{"formula": "perovskite-type BaTiO3 co-doped on the Ti sublattice with 1 Mg and 2 Nb per 8 formula units", "case": "stress-free monoclinic Cm phase, most stable ordering found, pseudocubic frame with a ≤ b ≤ c", "xc": "PBEsol on r²SCAN+rVV10 geometries", "remark": "not checked against measurements", "mean Born effective charge of Nb along a [e]": 7.86, "mean Born effective charge of Nb along b [e]": 6.72, "mean Born effective charge of Nb along c [e]": 6.72, "mean Born effective charge of Ti along a [e]": 6.00, "mean Born effective charge of Ti along b [e]": 6.05, "mean Born effective charge of Ti along c [e]": 6.05}